r2SCAN ΔSCF on r2SCAN+rVV10 geometries predicts that a Cl atom (in AlCl2; bonded to Al) of the adsorbed product of the step AlCl3 → AlCl2* + Cl* on clean Cu(111) (surface concentration Γ = 1.14 nm⁻²) (remark: not checked against measurements; the product may have lower forms) has a Cl 2p3/2 BE shift (after adding the work function of the surface without adsorbates, reference: Cl attached to Al in AlCl3 vapor) of -2.96 eV, a Cl 2p3/2 BE shift, initial-state part (adsorbate-free surface WF added, reference: Cl bonded to Al in gas-phase AlCl3) of -0.75 eV and a Cl 2p3/2 BE shift due to final-state effects, referenced to Cl bound to Al in AlCl3 vapor (WF of the adsorbate-free surface added to the BE) of -2.21 eV.
RPBE ΔSCF on r2SCAN+rVV10 geometries predicts that a Cl atom (bonded to 3 Rh of the surface) of the adsorbed product of the step MoOCl4 → MoOCl3* + Cl* on clean Rh(111) (surface concentration Γ = 1.01 nm⁻²) (remark: not checked against measurements; the product may have lower forms) has a Cl 2p3/2 BE shift (after adding the work function of the surface without adsorbates, reference: Cl attached to Mo in MoOCl4 vapor) of -2.13 eV.
RPBE ΔSCF on r2SCAN+rVV10 geometries gives a Cl atom (bonded to 3 Mo of the surface) of reacted ClF3 (split into Cl (on Mo) and 3 × F (on Mo)) on Mo(110), with half a layer of O in threefold hollows (2×1) (coverage 0.89 per nm²) (remark: not checked against measurements; other products may be lower) a work-function-corrected Cl 2p3/2 binding energy shift vs. Cl with 3 bonded F neighbours in ClF3 vapour (Φ of the adsorbate-free surface added) of -8.82 eV.
r2SCAN ΔSCF on r2SCAN+rVV10 geometries gives a Cl atom (in Cl2S, which has no bond to the surface; bonded to S; one of 2 alike) of reacted SOCl2 (split into Cl2S (with no bond to the surface) and O (on Si)) on Si(100)-(2×1) with every dimer capped by one OH and one H, the OH groups aligned on one side of the row (surface concentration Γ = 0.85 nm⁻²) (remark: not checked against measurements; the surface is metastable, as it has a lower form; other products may be lower; less sure, as electrons probably drifted into a level that the hole pulls down) an EB(Cl 2p3/2) − EB(Cl 2p3/2, Cl bonded to S in SOCl2 gas) of -1.68 eV and a final-state contribution to the Cl 2p3/2 core-level shift relative to Cl bonded to S in gas-phase SOCl2 of -1.41 eV.
PBEsol ΔSCF on r2SCAN+rVV10 geometries predicts that a Cl atom (bonded to Si, and to Ti of the surface; accepting an H bond from O; one of 2 alike) of intact adsorbed Si(nPr)Cl3 on OH-terminated anatase TiO2(001) (4.7 terminal OH nm⁻²) (surface concentration Γ = 0.78 nm⁻²) (remark: not checked against measurements; the real surface's full reconstruction is left out) has a Cl 2p3/2 BE shift relative to Cl bonded to Si in gaseous Si(n-Pr)Cl3 of -1.70 eV.
PBEsol ΔSCF on r2SCAN+rVV10 geometries gives a Cl atom (bonded to Mo; Cl-Mo 2.29 Å) of intact adsorbed MoCl5 on O-covered Ir(111) (0.25 ML, fcc sites, 2×2) (surface concentration Γ = 0.98 nm⁻²) (remark: not checked against measurements; may be in another magnetic state; at best metastable, as a reacted form is lower; a bond of the surface opens) a Cl 2p3/2 BE shift (after adding the work function of the surface without adsorbates, reference: Cl attached to H in HCl vapor) of -4.20 eV.
HSE06 ΔSCF on r2SCAN+rVV10 geometries predicts that a Cl atom (bonded to Si, and to Al of the surface; Cl-Si 2.09 Å, Cl-surface Al 2.38 Å) of intact adsorbed SiCl4 on F/AlN(0001) at θ = 0.75 F per surface Al (surface concentration Γ = 1.00 nm⁻²) (remark: not checked against measurements; the slab has an unscreened polarization field; at best metastable, as a reacted form is lower; a bond of the surface opens) has an EB(Cl 2p3/2) − EB(Cl 2p3/2, Cl bonded to Si in SiCl4 gas) of 0.38 eV.
r2SCAN ΔSCF on r2SCAN+rVV10 geometries gives a Cl atom (bonded to Ti of the surface) of reacted SiMeCl3 (split into CH3Cl2Si (on Si and Ti) and Cl (on Ti)) on TiSi2(001) (Strukturbericht C54, clean surface) (surface concentration Γ = 0.64 nm⁻²) (remark: not checked against measurements; the thin slab distorts; the surface is metastable, as it has a lower form; other products may be lower) a core-level Cl 2p3/2 binding-energy shift (relative to Cl bonded to Si in gaseous SiMeCl3, after adding the adsorbate-free surface's work function) of -4.34 eV, an initial-state part of the Cl 2p3/2 shift (relative to Cl bonded to Si in gaseous SiMeCl3, after adding the adsorbate-free surface's work function) of -1.48 eV and a final-state (screening) part of the Cl 2p3/2 shift (relative to Cl bonded to Si in gaseous SiMeCl3, after adding the adsorbate-free surface's work function) of -2.86 eV.
PBEsol ΔSCF on r2SCAN+rVV10 geometries predicts that a Cl atom (bonded to 2 Zr of the surface) of reacted SiMeCl3 (split into CH3Cl2Si (on O and Zr) and Cl (on Zr)) on clean monoclinic ZrO2(-111) slab (surface concentration Γ = 0.75 nm⁻²) (remark: not checked against measurements; other products may be lower) has a core-level Cl 2p3/2 binding-energy shift (relative to Cl bonded to Si in gaseous SiMeCl3) of -2.85 eV.
r2SCAN ΔSCF on r2SCAN+rVV10 geometries predicts that a Cl atom (bonded to Al, and to Hf of the surface; accepting an H bond from O) of intact adsorbed AlMeCl2 on hydroxylated monoclinic HfO2 (-111) facet with 2.3 terminal OH and 2.3 μ-OH groups per nm² (surface concentration Γ = 0.76 nm⁻²) (remark: not checked against measurements; a bond of the surface opens) has a core-level Cl 2p3/2 binding-energy shift (relative to Cl bonded to Al in gaseous AlMeCl2) of -1.71 eV, an initial-state part of the Cl 2p3/2 shift (relative to Cl bonded to Al in gaseous AlMeCl2) of -0.11 eV and a final-state (screening) part of the Cl 2p3/2 shift (relative to Cl bonded to Al in gaseous AlMeCl2) of -1.60 eV.
HSE06 ΔSCF on r2SCAN+rVV10 geometries gives a Cl atom (bonded to Sn; Cl-Sn 2.33 Å; one of 3 alike) of intact adsorbed SnCl4 on (101) face of alpha-cristobalite SiO2 with 2.4 O-bound trimethylsilyl groups and 2.4 OH groups per square nanometre (surface concentration Γ = 0.61 nm⁻²) (remark: not checked against measurements; one of several forms of this termination) an EB(Cl 2p3/2) − EB(Cl 2p3/2, Cl bonded to Sn in SnCl4 gas) of -1.83 eV.
HSE06 ΔSCF on r2SCAN+rVV10 geometries predicts that a Cl atom (bonded to Si; one of 2 alike) of intact adsorbed SiHCl3 on amorphous Al2O3 surface at a coverage of 7.2 F atoms per nm² (surface concentration Γ = 0.90 nm⁻²) (remark: not checked against measurements; one small patch, and a learned potential made the glass; the surface is metastable, as it has a lower form; at best metastable, as a reacted form is lower) has an EB(Cl 2p3/2) − EB(Cl 2p3/2, Cl bonded to Si in SiHCl3 gas) of -0.04 eV.